DFT results

r2SCAN+rVV10 run on AgSbTe3 (R-3m) finished: mass per unit volume = 7.17 g/cm^3, energy relative to competing phases = 46 meV/atom, cohesive energy (E_coh) = 2.74 eV per atom, DOS at the Fermi level = 0.49 per eV per atom